Simulation summary

1. clean Mo(110), reaction SiMe2(nBu)(NMe2) → SiMe2(nBu)* + NMe2* (SiMe2(nBu)(NMe2) = butyl(dimethylamino)dimethylsilane), in-plane cell area 1.12 nm²: r2SCAN+rVV10 (remark: not checked against measurements) ΔE_rxn (separated reactants → adsorbed products, surface annealed) -2.38 eV
2. amorphous TiO2 film surface with an areal OH density of 4.1/nm², reaction OH* + AcOH → OAc* + H2O (AcOH = acetic acid), in-plane cell area 1.46 nm²: r2SCAN+rVV10 (remark: not checked against measurements; one patch of a glass that a learned potential made) reaction energy from the separated reactants to the adsorbed products -1.32 eV, ΔE_rxn (separated reactants → separated products) -0.77 eV, energy required to desorb the gaseous product 0.55 eV
3. CH3CCH3_ads → CH3CCH2_ads + H_ads on silicon-terminated TiSi2(111) with the C54 structure: optB88-vdW//rev-vdW-DF2 (remark: not checked against measurements) ΔE of reaction with adsorbates at infinite separation -0.23 eV
4. the reaction Ti(NH2)Cl2* → Ti(NH)Cl2* + H* on N/Ti-terminated TiN(100): r2SCAN+rVV10//rev-vdW-DF2 (remark: this method puts whole depositions too far uphill) ΔE of reaction with adsorbates at infinite separation 0.25 eV
5. chlorine-passivated silicon (001) surface with 2×1 periodicity, reaction SiH4(g) + Cl* → H* + SiH3Cl(g) (exchange with a surface group; the two bonds swap partners) at a surface Ge atom next to Ge, in-plane supercell area 2.36 nm²: HSE06-D3(BJ)//r2SCAN+rVV10 (remark: not checked against measurements; other bonds change too) ΔE_rxn from the separated reactants to the separated products -0.21 eV, energy change from separated reactants to products still adsorbed on the surface -0.20 eV
6. CH2CHCHCH2O* dissociation to CH2CHCHCHO* + H* at the (0001) surface of ruthenium: RPBE//rev-vdW-DF2 (remark: not checked against measurements) ΔE of reaction with adsorbates at infinite separation -0.40 eV
7. hydroxylated monoclinic ZrO2(-111), with 4.5 bridging OH per nm², reaction C4H12NOSi* + H2 → C4H13NOSi + H* at a full inhibitor layer of bis(dimethylamino)dimethylsilane (bound by SiMe2(NMe2)2 + H* → SiC4H12N* + C2H7N; 2.3 per nm²), 1.33 nm² cell: r2SCAN+rVV10 (remark: this method missed its lab check on layers' densities and losses; other bonds change too) ΔE_rxn (separated reactants → separated products) 2.78 eV, energy required to desorb the gaseous product 1.31 eV
8. HCOOH* dissociation to HCOO* + H* on F/Ir(111) with 11.6 F atoms/nm², slab cell with a surface area of 1.03 nm²: r2SCAN+rVV10//rev-vdW-DF2 (remark: not checked against measurements) ΔE of reaction with adsorbates at infinite separation -0.21 eV
9. amorphous Al2O3 film surface with an areal OH density of 7.2/nm², reaction WF6 → WF5* + F* at a full inhibitor layer of aniline (bound by aniline + OH* → C6H6N* + H2O; 4.5 per nm²), in-plane cell area 1.11 nm²: optB88-vdW//r2SCAN+rVV10 (remark: not checked against measurements; one patch of a glass that a learned potential made; the slab has a lower form) reaction energy from the separated reactants to the adsorbed products 2.00 eV
10. surface reaction Al(CH3CH(CH2)CH3)I(ads) → Al(CH3CH(CH2)CH3)(ads) + I(ads) on Al3Ti(110) with Al termination: optB88-vdW//rev-vdW-DF2 (remark: this method puts whole depositions too far uphill) ΔE of reaction with adsorbates at infinite separation 0.14 eV
11. the reaction SiH4* + Cl* → SiH3* + HCl* on Si-terminated TiSi(210) (axes b < c < a): RPBE//rev-vdW-DF2 (remark: not checked against measurements) ΔE of reaction with adsorbates at infinite separation 1.15 eV
12. bare W(110), reaction MoCp2H2 → MoH(C5H5)2* + H* (MoCp2H2 = bis(cyclopentadienyl)dihydridomolybdenum) at a full inhibitor layer of (dimethylamino)trimethylsilane (bound by SiMe3(NMe2) → SiC5H14N* + ½ H2; 2.0 per nm²), 1.48 nm² cell: rev-vdW-DF2//r2SCAN+rVV10 (remark: not checked against measurements; the inhibitors move aside, over an unknown barrier) reaction energy from the separated reactants to the adsorbed products -0.57 eV
13. surface reaction Rh(CH3NC(CH3)NCH2)_ads → Rh_ads + CH3NC(CH3)NCH2_ads on Rh(111): rev-vdW-DF2 (remark: this method puts whole depositions too far uphill) ΔE of reaction with adsorbates at infinite separation 0.02 eV
14. (0001) face of β-Si3N4 bearing 6.0 NH2 and 6.0 NH per 100 Å², reaction N-SiH2I* + H → N-SiH2* + HI (ligand's removal by a hydrogen atom; following N-H* + SiH2I2 → N-SiH2I* + HI; the grafted Si is bonded to one NH of the surface), A_cell = 1.50 nm²: r2SCAN+rVV10 (remark: not checked against measurements) ΔE_rxn (separated reactants → separated products) 0.27 eV, relative energy of the adsorbed product state before desorption (separated reactants = 0) 0.00 eV, volatile by-product desorption energy 0.27 eV
15. CH3CH2CH3* → CH3CHCH3* + H* on the Si-terminated tetragonal WSi2(112) surface: RPBE//rev-vdW-DF2 (remark: not checked against measurements) ΔE of reaction with adsorbates at infinite separation -0.67 eV
16. amorphous SiO2 film surface with an areal OH density of 4.1/nm², reaction Mo(cht)(CO)3 → Mo(cht)(CO)2* + CO (Mo(cht)(CO)3 = tricarbonyl(cycloheptatriene)molybdenum) at a full inhibitor layer of butylphosphonic acid (bound by BuPO3H2 + OH* → PC4H10O3* + H2O; 3.4 per nm²), less one molecule per cell,, in-plane cell area 1.45 nm²: rev-vdW-DF2//r2SCAN+rVV10 (remark: not checked against measurements; a spectator ligand has slipped on or left its metal; one patch of a glass that a learned potential made; the slab has a lower form) reaction energy from the separated reactants to the adsorbed products 1.54 eV, ΔE_rxn (separated reactants → separated products) 1.68 eV
17. amorphous HfO2 film surface with an areal OH density of 6.7/nm², reaction O-H* + HfCp(NMe2)3 → O-Hf(C5H5)(NMe2)2* + HNMe2 (HfCp(NMe2)3 = (cyclopentadienyl)tris(dimethylamido)hafnium) at a full inhibitor layer of pyrrole (bound by pyrrole + OH* → C4H4N* + H2O; 3.3 per nm²), less one molecule per cell,, in-plane cell area 1.19 nm²: optB88-vdW//r2SCAN+rVV10 (remark: not checked against measurements; a spectator ligand has slipped on or left its metal; one patch of a glass that a learned potential made) reaction energy from the separated reactants to the adsorbed products -0.59 eV
18. amorphous SiBCN containing 8 atomic percent hydrogen (modeled as Si28B24N54C8H10), reaction Si-C + HF → Si-F + H-C of one molecule with one Si-C bond, at one 1.77 Å bond picked for a low product, with the attacked Si bonded to 2 N and 1 C, and the leaving C to 1 B and 2 Si at angles of 110° and 117° to the bond: r2SCAN on r2SCAN+rVV10 geometries (remark: the same calculation in r2SCAN+rVV10 missed its lab check on reaction energies; the glass is a bond-switching model; other bonds change too; this glass's gap and easiest reactions may be those of defects; the molecule splits at another bond first; the attacked bond doesn't fully break) energy of reaction from the separated gas molecule and glass, negative when energetically favored -3.40 eV
19. the reaction CH3CNCH3* → CH3NCCH2* + H* on Al/Ni-terminated NiAl(110): optB88-vdW//rev-vdW-DF2 (remark: not checked against measurements) ΔE of reaction with adsorbates at infinite separation 0.25 eV
20. the reaction SiCl3OCH(CH2N(CH3)2)(CH3)* → SiCl2OCH(CH2N(CH3)2)(CH3)* + Cl* on Si-terminated NiSi2(111): rev-vdW-DF2 (remark: not checked against measurements) ΔE of reaction with adsorbates at infinite separation -0.89 eV
21. surface reaction CCCHCCHO* + O* ⟶ CCCHCCO* + OH* on the Cu(111) slab: r2SCAN+rVV10//rev-vdW-DF2 (remark: not checked against measurements) ΔE of reaction with adsorbates at infinite separation 0.05 eV
22. surface reaction Ti(CH3)Cl3* → Ti(CH2)Cl3* + H* on the Al-terminated γ-TiAl(110) surface: RPBE//rev-vdW-DF2 (remark: this method puts whole depositions too far uphill) ΔE of reaction with adsorbates at infinite separation 0.30 eV
23. CH3NC(CH3)NCH* → CH3NC(CH3)NC* + H* on Co/Si-terminated CoSi(100): RPBE//rev-vdW-DF2 (remark: not checked against measurements) ΔE of reaction with adsorbates at infinite separation 0.50 eV
24. amorphous carbon-doped silicon oxide (SiCOH) with a methyl/Si molar ratio of two thirds (represented by Si27C18O45H54), reaction Si-CH3 + NH3 → Si-NH2 + CH4 of one molecule with one Si-CH3 bond, at a typical Si–C linkage of 1.83 Å, target Si bonded to 3 O and 1 C, leaving C to 3 H and 1 Si, with Si–C–X angles of 108°, 111° and 113°: rev-vdW-DF2 on r2SCAN+rVV10 geometries (remark: the same calculation in r2SCAN+rVV10 missed its lab check on reaction energies; the glass is a bond-switching model) overall reaction energy from the separated molecule and glass to the reacted glass and gaseous by-product (negative if exothermic) -0.73 eV